DFT results

When the gas-phase dissociation ZnMe2⁺ → ZnMe⁺ + CH3 is calculated with ωB97M-V//ωB97X-D3(BJ) (remark: not checked against measurements), the reaction energy for dissociation at 0 K is 1.40 eV. We ran ωB97M-V//ωB97X-D3(BJ) on the unimolecular decomposition SnOBr2⁻ → Br⁻ + SnOBr in vacuum (remark: not checked against measurements) and found that its reaction energy for dissociation at 0 K is 2.00 eV. We ran ωB97M-V//ωB97X-D3(BJ) on the gas-phase dissociation TiCp(OH)3⁻ → TiCp(OH)2 + OH⁻ (remark: not checked against measurements) and found that its reaction energy for dissociation at 0 K is 2.85 eV. We ran ωB97M-V//ωB97X-D3(BJ) on the breakup of free W(CO)5(OH2)⁺ into the H2O⁺ fragment ion and its neutral partner W(CO)5 (remark: not checked against measurements; far from the other functionals) and found that its reaction energy for dissociation at 0 K is 6.19 eV. We ran ωB97M-V//ωB97X-D3(BJ) on OH⁻ loss from MoF5(OH)⁻ to form MoF5 in the gas phase (remark: not checked against measurements) and found that its reaction energy for dissociation at 0 K is 4.83 eV. We ran ωB97M-V//ωB97X-D3(BJ) on the gas-phase dissociation RhH(CO)4⁻ (rearranged) → Rh(CO)4⁻ + H (remark: not checked against measurements; far from the other functionals) and found that its reaction energy for dissociation at 0 K is 0.68 eV. When Fe(OH)⁺(g) → Fe(g) + OH⁺(g) is calculated with ωB97M-V//ωB97X-D3(BJ) (remark: not checked against measurements), the reaction energy for dissociation at 0 K is 8.77 eV. When the gas-phase dissociation Ti(NH2)3(NMe2)⁺ → Ti(NH2)3 + NMe2⁺ is calculated with ωB97M-V//ωB97X-D3(BJ) (remark: not checked against measurements; a ground state's spin is unsure; the ion is taken intact, though it has a lower isomer), the reaction energy for dissociation at 0 K is 4.71 eV. We ran ωB97M-V//ωB97X-D3(BJ) on the gas-phase dissociation SiMe3(dmp)⁺ (rearranged) → SiMe2(dmp)⁺ + CH3 (dmp: 3-dimethylaminopropyl) (remark: not checked against measurements) and found that its reaction energy for dissociation at 0 K is 0.24 eV. When the unimolecular decomposition SiFCl2Br⁻ → Cl⁻ + SiFClBr in vacuum is calculated with ωB97M-V//ωB97X-D3(BJ) (remark: not checked against measurements), the reaction energy for dissociation at 0 K is 2.01 eV. When the unimolecular decomposition SbHBr2⁻ → Br⁻ + SbHBr in vacuum is calculated with ωB97M-V//ωB97X-D3(BJ) (remark: not checked against measurements), the reaction energy for dissociation at 0 K is 1.38 eV. When the gas-phase dissociation Mo(iPr)Cl5⁻ → MoCl5⁻ + iPr is calculated with ωB97M-V//ωB97X-D3(BJ) (remark: not checked against measurements), the reaction energy for dissociation at 0 K is 0.30 eV.